Computed values

Q: What does r2SCAN+rVV10 with HSE06 band edges give for interstitial Al in CuAlBr4 [P-42c] (remark: further charges may be stable)?
A: The transition level (+/3+) above E$_{v}$ is 0.70 eV, the transition level (+/3+) below E$_{c}$ is 3.29 eV, the donor level (0/+) above E$_{v}$ is 2.49 eV, the donor level (0/+) below E$_{c}$ is 1.50 eV, the acceptor level (−/0) above E$_{v}$ is 3.30 eV and the acceptor level (−/0) below E$_{c}$ is 0.69 eV.

Q: What does r2SCAN with HSE06 band edges give for a native Mg interstitial ($\mathrm{Mg_{i}}$) in PtPd$_{2}$MgO$_{6}$ [No. 65] (remark: further charges may be stable)?
A: The double donor level (+/2+) above E$_{v}$ is 0.40 eV, the double donor level (+/2+) below E$_{c}$ is 0.09 eV, the donor level (0/+) above E$_{v}$ is 0.47 eV and the donor level (0/+) below E$_{c}$ is 0.02 eV.

Q: What does DD-RSH-CAM give for La on Ba's site in BaAg2S2 [P-3m1]?
A: The donor level (0/+) above E$_{v}$ is 2.40 eV and the donor level (0/+) below E$_{c}$ is 0.01 eV.

Task: estimate the DD-RSH-CAM result for a native Ga interstitial ($\mathrm{Ga_{i}}$) in Ga$_{2}$BaSe$_{4}$ [No. 66] (remark: further charges may be stable).
Answer: transition level (+/3+) above E$_{v}$ 0.37 eV, transition level (+/3+) below E$_{c}$ 3.08 eV, donor level (0/+) above E$_{v}$ 3.38 eV and donor level (0/+) below E$_{c}$ 0.06 eV

Task: estimate the HSE result for an interstitial H atom ($\mathrm{H_{i}}$) in Cs$_{2}$Te$_{3}$ [No. 36].
Answer: donor level (0/+) above E$_{v}$ 0.80 eV, donor level (0/+) below E$_{c}$ 0.37 eV, acceptor level (−/0) above E$_{v}$ 1.12 eV and acceptor level (−/0) below E$_{c}$ 0.05 eV

Q: What does r2SCAN with HSE06 band edges give for an interstitial Mo atom ($\mathrm{Mo_{i}}$) in 4H-SiC?
A: The transition level (3+/4+) above E$_{v}$ is 0.02 eV, the transition level (3+/4+) below E$_{c}$ is 3.12 eV, the triple donor level (2+/3+) above E$_{v}$ is 0.50 eV, the triple donor level (2+/3+) below E$_{c}$ is 2.65 eV, the double donor level (+/2+) above E$_{v}$ is 1.04 eV and the double donor level (+/2+) below E$_{c}$ is 2.10 eV.

Task: estimate the r2SCAN with HSE06 band edges result for Si on As's site in PbAs2O6 [P-31m] (remark: further charges may be stable).
Answer: acceptor level (−/0) above E$_{v}$ 0.20 eV and acceptor level (−/0) below E$_{c}$ 3.66 eV

Q: What does HSE give for a vacant Cu site (VCu) in Ga$_{3}$CuAs$_{2}$Te$_{2}$ [No. 115]?
A: The acceptor level (−/0) above E$_{v}$ is 0.04 eV and the acceptor level (−/0) below E$_{c}$ is 0.90 eV.

Task: estimate the r²SCAN result for the Sn-F pair ($\mathrm{Sn_{Hf}}$–$\mathrm{F_{i}}$) in monoclinic HfO$_{2}$ (remark: Sn_Hf–F_i can rearrange into a lower defect).
Answer: acceptor level (−/0) above E$_{v}$ 0.56 eV and transition level (3−/−) above E$_{v}$ 3.78 eV

Task: estimate the HSE result for the Mg-vacancy pair (MgHf–VO) in ZrHfO$_{4}$ [No. 7] (an ordered alloy).
Answer: acceptor level (−/0) above E$_{v}$ 4.43 eV, acceptor level (−/0) below E$_{c}$ 1.15 eV, double acceptor level (2−/−) above E$_{v}$ 4.53 eV, double acceptor level (2−/−) below E$_{c}$ 1.05 eV, transition level (4−/2−) above E$_{v}$ 5.46 eV and transition level (4−/2−) below E$_{c}$ 0.12 eV

Q: What does r2SCAN with HSE06 band edges give for Pb incorporated on the Bi sublattice ($\mathrm{Pb_{Bi}}$) in tetragonal scheelite VBiO$_{4}$?
A: The transition level (−/+) above E$_{v}$ is 0.92 eV and the transition level (−/+) below E$_{c}$ is 2.36 eV.

Task: estimate the r2SCAN+rVV10 with HSE06 band edges result for N incorporated on the Se sublattice (NSe) in CdMg$_{2}$SeS$_{2}$ [No. 36].
Answer: acceptor level (−/0) above E$_{v}$ 0.99 eV and acceptor level (−/0) below E$_{c}$ 2.45 eV

Q: What does r2SCAN with HSE06 band edges give for a native Sc interstitial ($\mathrm{Sc_{i}}$) in ScBi$_{3}$O$_{6}$ [No. 148] (remark: further charges may be stable)?
A: The transition level (+/3+) above E$_{v}$ is 2.20 eV and the transition level (+/3+) below E$_{c}$ is 1.26 eV.

Task: estimate the HSE result for the Si-Ti pair (SiN–TiSi) in β-Si$_{3}$N$_{4}$ [No. 176] (remark: some electrons of Si_N–Ti_Si(-3) may be the host's own; some electrons of Si_N–Ti_Si(-4) may be the host's own; Si_N–Ti_Si(-4) may not be converged).
Answer: transition level (4−/3−) above E$_{v}$ 5.54 eV and transition level (4−/3−) below E$_{c}$ 0.24 eV

Q: What does r²SCAN give for a vacant Si site (VSi) in HfSiO$_{4}$ [No. 141] (remark: v_Si(-4) may not be converged; v_Si can rearrange into a lower defect)?
A: The transition level (4−/−) above E$_{v}$ is 2.14 eV.

Task: estimate the r2SCAN+rVV10 with HSE06 band edges result for Al incorporated on the Mg sublattice (AlMg) in MgCu$_{2}$GeTe$_{4}$ [No. 121].
Answer: donor level (0/+) above E$_{v}$ 0.85 eV and donor level (0/+) below E$_{c}$ 0.03 eV

Task: estimate the r2SCAN with HSE06 band edges result for F incorporated on the S sublattice (FS) in In$_{2}$AuCuS$_{4}$ [No. 42] (site 8d at 0.22 0 0.86).
Answer: transition level (−/+) above E$_{v}$ 1.53 eV and transition level (−/+) below E$_{c}$ 0.22 eV

Q: What does HSE give for Mg incorporated on the La sublattice (MgLa) in LaHPo [No. 187]?
A: The transition level (−/+) above E$_{v}$ is 1.16 eV and the transition level (−/+) below E$_{c}$ is 1.07 eV.

Task: estimate the HSE result for Ca vacancy in Ca5(BO3)3F [Cm] (site 4b at 0.11 0.38 0.29).
Answer: double donor level (+/2+) above E$_{v}$ 0.07 eV, double donor level (+/2+) below E$_{c}$ 5.97 eV, transition level (2−/+) above E$_{v}$ 1.19 eV and transition level (2−/+) below E$_{c}$ 4.85 eV

Q: What does DD-RSH-CAM give for Pb on Bi's site in Bi12SnO20 [I23]?
A: The transition level (−/+) above E$_{v}$ is 1.51 eV and the transition level (−/+) below E$_{c}$ is 2.63 eV.

Task: estimate the DD-RSH-CAM result for a vacant O site (VO) in tetragonal MoSrO$_{4}$ (remark: further charges may be stable).
Answer: double donor level (+/2+) above E$_{v}$ 3.29 eV, double donor level (+/2+) below E$_{c}$ 3.73 eV, donor level (0/+) above E$_{v}$ 4.62 eV and donor level (0/+) below E$_{c}$ 2.40 eV

Task: estimate the HSE result for a vacant Sr site (VSr) in Nb$_{2}$Sr$_{4}$O$_{9}$ [No. 176] (site 4f at 1/3 2/3 0.14).
Answer: transition level (2−/0) above E$_{v}$ 1.51 eV and transition level (2−/0) below E$_{c}$ 3.91 eV

Task: estimate the r2SCAN+rVV10 with HSE06 band edges result for a Se antisite on the Mo site (SeMo) in MoSeS [No. 164] (remark: further charges may be stable).
Answer: acceptor level (−/0) above E$_{v}$ 0.61 eV, acceptor level (−/0) below E$_{c}$ 0.68 eV, double acceptor level (2−/−) above E$_{v}$ 1.18 eV and double acceptor level (2−/−) below E$_{c}$ 0.11 eV

Task: estimate the r2SCAN with HSE06 band edges result for a native O interstitial ($\mathrm{O_{i}}$) in ilmenite-type SnMgO$_{3}$.
Answer: double donor level (+/2+) above E$_{v}$ 0.56 eV, double donor level (+/2+) below E$_{c}$ 3.95 eV, donor level (0/+) above E$_{v}$ 1.19 eV, donor level (0/+) below E$_{c}$ 3.32 eV, transition level (2−/0) above E$_{v}$ 3.43 eV and transition level (2−/0) below E$_{c}$ 1.08 eV

Task: estimate the r2SCAN with HSE06 band edges result for an interstitial Pt atom ($\mathrm{Pt_{i}}$) in B-Ta$_{2}$O$_{5}$ (remark: further charges may be stable).
Answer: transition level (4+/5+) above E$_{v}$ 0.40 eV, transition level (4+/5+) below E$_{c}$ 4.29 eV, transition level (2+/4+) above E$_{v}$ 2.46 eV, transition level (2+/4+) below E$_{c}$ 2.24 eV, transition level (0/2+) above E$_{v}$ 2.76 eV and transition level (0/2+) below E$_{c}$ 1.94 eV

Task: estimate the HSE result for a vacant O site (VO) in anti-CdCl2-type Cs$_{2}$O (remark: further charges may be stable).
Answer: double donor level (+/2+) above E$_{v}$ 1.24 eV and double donor level (+/2+) below E$_{c}$ 1.02 eV

Q: What does r2SCAN with HSE06 band edges give for In incorporated on the Cd sublattice (InCd) in CdLi$_{2}$SiS$_{4}$ [No. 31]?
A: The donor level (0/+) above E$_{v}$ is 2.83 eV, the donor level (0/+) below E$_{c}$ is 1.03 eV, the acceptor level (−/0) above E$_{v}$ is 2.93 eV and the acceptor level (−/0) below E$_{c}$ is 0.93 eV.

Task: estimate the r2SCAN with HSE06 band edges result for Mg on In's site in InAlO3 [P63/mmc] (remark: further charges may be stable).
Answer: acceptor level (−/0) above E$_{v}$ 1.08 eV and acceptor level (−/0) below E$_{c}$ 2.98 eV

Task: estimate the r2SCAN with HSE06 band edges result for Sn incorporated on the Sb sublattice (SnSb) in half-Heusler PdYSb (remark: Its formation energy is below zero at every Fermi level, so either the crystal takes up this defect in bulk, or a competing phase that would limit it isn't listed).
Answer: acceptor level (−/0) above E$_{v}$ 0.01 eV and acceptor level (−/0) below E$_{c}$ 0.42 eV

Q: What does r2SCAN with HSE06 band edges give for F on O's site in clinopyroxene MgGeO3 [C2/c] (site 8f at 0.12 0.26 0.12)?
A: The donor level (0/+) above E$_{v}$ is 3.73 eV, the donor level (0/+) below E$_{c}$ is 0.86 eV, the acceptor level (−/0) above E$_{v}$ is 3.76 eV and the acceptor level (−/0) below E$_{c}$ is 0.83 eV.

Q: What does r2SCAN with HSE06 band edges give for a native In interstitial ($\mathrm{In_{i}}$) in InY$_{3}$O$_{6}$ [No. 148]?
A: The transition level (+/3+) above E$_{v}$ is 3.31 eV, the transition level (+/3+) below E$_{c}$ is 1.89 eV, the transition level (−/+) above E$_{v}$ is 3.59 eV, the transition level (−/+) below E$_{c}$ is 1.61 eV, the double acceptor level (2−/−) above E$_{v}$ is 4.19 eV and the double acceptor level (2−/−) below E$_{c}$ is 1.01 eV.

Q: What does DD-RSH-CAM give for Ge incorporated on the Y sublattice (GeY) in cubic Y$_{2}$O$_{3}$ (site 8a at 0 0 0)?
A: The transition level (−/+) above E$_{v}$ is 4.56 eV and the transition level (−/+) below E$_{c}$ is 2.50 eV.